{"compound": "monoclinic LaMg11In", "space_group": "C2/m, monoclinic", "method": "DFT-r2SCAN", "product of resistivity and electron mean free path along the least favourable axis [×10⁻¹⁶ Ω m²]": 25.6}
{"compound": "Ag2Au8In", "space_group": "C2/m", "method": "DFT-r2SCAN", "product of resistivity and electron mean free path along the least favourable axis [×10⁻¹⁶ Ω m²]": 13.7}
{"compound": "orthorhombic Cs5Rb2OCl", "space_group": "Cmc21, orthorhombic", "method": "r2SCAN+rVV10", "product of resistivity and electron mean free path along the least favourable axis [×10⁻¹⁶ Ω m²]": 135}
{"compound": "rhombohedral LaNi2Cu", "space_group": "R-3m, rhombohedral", "method": "DFT-r2SCAN", "product of resistivity and electron mean free path along the least favourable axis [×10⁻¹⁶ Ω m²]": 22.6}
{"compound": "trigonal NiMn2Te6", "space_group": "P-31m, trigonal", "method": "r2SCAN+rVV10", "product of resistivity and electron mean free path along the least favourable axis [×10⁻¹⁶ Ω m²]": 24.8, "spin polarization of the current [%]": 54}
{"compound": "orthorhombic La5Sb4S", "space_group": "Immm, orthorhombic", "method": "r2SCAN+rVV10", "product of resistivity and electron mean free path along the least favourable axis [×10⁻¹⁶ Ω m²]": 50.5}
{"compound": "tetragonal Co2O(PO4)", "space_group": "I41/amd, tetragonal", "method": "r2SCAN+U", "product of resistivity and electron mean free path along the least favourable axis [×10⁻¹⁶ Ω m²]": 128}
{"compound": "monoclinic La5Al2Sn5", "space_group": "C2/m, monoclinic", "method": "DFT-r2SCAN", "product of resistivity and electron mean free path along the least favourable axis [×10⁻¹⁶ Ω m²]": 43.1}